{"formula": "β-(AlxIn1−x)2O3 (x = 0.75)–β-(AlxGa1−x)2O3 (x = 0.25) heterointerface, strained to β-Al1.5In0.5O3 (−201)", "xc": "a dielectric-dependent hybrid+SOC", "remark": "this method failed a lab check: barrier for holes", "hole barrier from the first layer into the second [eV]": -0.0851}
{"formula": "hexagonal Ru(10-10) covered by antifluorite Ir2P(100)", "xc": "r2SCAN+rVV10", "work of separation [J/m²]": 5.59, "shortest distance across [Å]": 2.54, "contact potential [eV]": 0.498}